First-principles data

Task: estimate the PET-OMAD-S+D3(BJ) (machine-learned potential) result for trigonal InGaN2 (P3m1) (+1.2% [0001] uniaxial strain).
Answer: E_strain 1.587 meV/atom and uniaxial stress (+ tensile, − compressive) 3.191 GPa

Task: estimate the rev-vdW-DF2 result for rhombohedral PbSnCS (R3m) (constrained to the PbSnCSe lattice).
Answer: theoretical band gap 0.29 eV

Task: estimate the DFT (LDA) result for trigonal RuCoNiSi6 (P3m1) ((0001) in-plane biaxial strain of +0.75%).
Answer: electronic density of states near the Fermi level (within about 0.2 eV) 0.338 states/eV per atom

Q: What does PET-OMat-S (machine-learned potential) give for an atomically thin sheet of Mo3WS8?
A: The formation enthalpy is -0.69 eV per atom.